Computed values

With LAK, we obtain for Pb substituting for Mg (next to 12 Mg) in Mg7Au (space group Fm-3m) (1 in 56) (remark: doubtful) a density of states within about 0.4 eV of the Fermi level of 0.423 states/eV per atom.
With MACE-MPA-0 (machine-learned potential), we obtain for ordered Mg0.5Cd0.25Hg0.25Se (space group P3m1) a lowest optical phonon at the zone centre (negative if imaginary) of 25.37 cm⁻¹.
With HSE06, we obtain for a Pt-for-Al substitution (Pt(Al)) in AlTi2C MAX phase (space group P63/mmc) (sublattice concentration 1/8) a substitution energy of -0.27 eV.
Calculations on Al9Ag5Cu (space group C2) with r2SCAN yield a volume of 15.9 Å³ per atom.
Calculations on a neutral vacant Ba site (Va(Ba)) (13-fold site) in Bi2Ba5P (space group P-1) (32-atom supercell, referenced to the pure elements) with r2SCAN+SOC (remark: doubtful: it includes the strain energy of another functional's geometry) yield a formation energy of 0.47 eV.
With PET-OMAD-S (machine-learned potential), we obtain for Nb3CN2 (space group P-62m) a bulk modulus of 288 GPa.
With r2SCAN, we obtain for a neutral vacant F site (Va(F)) in AlCrF6 (space group P-31c) (supercell size: 48 atoms) a computed widest gap near the Fermi level of 1.466 eV.
With HSE06, we obtain for the (11-20) facet of AgCaF3 (space group R3c) (slab thickness = 8.9 Å) a computed smallest direct gap of 4.261 eV.
Calculations on a neutral vacant Al site (Va(Al)) (site 3 of 3) in Al4ZnCu3La2 (space group P-4m2) (30-atom supercell, referenced to the pure elements) with r2SCAN+rVV10+SOC (remark: doubtful: it includes the strain energy of another functional's geometry) yield a formation energy of 1.99 eV.
With r2SCAN, we obtain for ordered Mg0.5Cd0.5Se0.75Te0.25 (space group R3m) a mean electron effective mass of 0.16 electron masses.
Calculations on Ga4Au2Sc3 (space group C2/m) with r2SCAN yield a lattice constant a of 10.12 Å, a lattice constant b of 4.377 Å and a lattice constant c of 8.155 Å.
Calculations on a Re-for-Si substitution (Re(Si)) in zinc orthosilicate (Zn2SiO4) (space group I-42d) (sublattice concentration 1/4) with r2SCAN yield a lattice constant a of 7.053 Å, a lattice constant c of 6.629 Å, a mean distance from the doped site to its 4 nearest neighbours of 1.909 Å and a change in volume per atom of 4.098 %.
Calculations on a Pb-for-Ge substitution (Pb(Ge)) in γ-magnesium orthogermanate (sublattice concentration 1/8) with PET-OMat-S (machine-learned potential) yield a substitution energy of 3.03 eV.
With r2SCAN, we obtain for a neutral N interstitial in YNb3Fe8 (space group P3m1) (36-atom cell) a density of states within about 0.4 eV of the Fermi level of 0.769 states/eV per atom, a spin polarisation near the Fermi level of 13.34 %, a net spin moment of the cell of 49.2 μB and a largest spin moment on one atom of 2.697 μB.
Calculations on a neutral O vacancy (site 1 of 2) in MgY2HfO6 (space group R3) (40-atom cell, from the pure elements) with r2SCAN yield a formation energy of 7.17 eV.
Calculations on the (010) facet of InAg2Sr2 (space group C2/c) (slab thickness = 6.1 Å) with PBEsol (remark: doubtful) yield a density of states within about 0.2 eV of the Fermi level of 0.599 states/eV per atom.